Within RPBE//rev-vdW-DF2, the reaction Ru(cymene)(chd)* → Ru(chd)* + cymene* on Ru(0001) precovered with 5.7 NH per nm² (1.59 nm² cell, chd: 1,3-cyclohexadiene, cymene: p-cymene) (remark: the path may rise further; only an estimate, as no saddle converged; the reactant is unbound in this method, so this means little) is found to have an activation energy (Ea) relative to the adsorbed reactant state of 2.04 eV.